First-principles data

formula; functional; interfacial energy γ [J m-2]
Be/InP(001); r²SCAN; 1.44
CaAu5/diamond(001); r²SCAN; 4.52
Ni2B/GaAs(110); r²SCAN; 1.28
TiNi on BeTe(001); r²SCAN; 0.61
FeB4/Ge(111); r²SCAN; 1.29
V2Ga5/β-Ga2O3(100); r²SCAN; 1.65
Rh2Si/SiGe(001); r²SCAN; 0.49
PdCoO2 on AlP(110); r²SCAN; -2.77